crystal & space group & case & functional & remark & F diffusion activation energy E$_{a}$ (defect-free crystal, universal MLIP MD) [eV] \\
\hline
monoclinic BiZrF$_{7}$ & P2$_{1}$ & element: F, temperature: 800, vacancies: 0 & PET-MAD, by classical dynamics & - & 1.63 \\
triclinic Pb$_{8}$Zn$_{3}$F$_{22}$ & P$\bar{1}$ & element: F, temperature: 800, vacancies: 0 & PET-MAD, by classical dynamics & the mean slope of a curved Arrhenius plot & 0.44 \\